We ran the study of adsorption in HSE06 (starting from r2SCAN+rVV10's structures) on the (0 0 1) AgZn₂InTe₄ surface (I4̄2m) and found that its E_ad of H using HSE06 is 1.47 eV.
When orthorhombic Sr₂ScGaO₅ is calculated with r2SCAN, the ionisation energy of a hydrogen-like donor is 41.0 meV, the effective donor Bohr radius a_D is 11.4 Å and the static dielectric constant for point-charge screening is 15.2.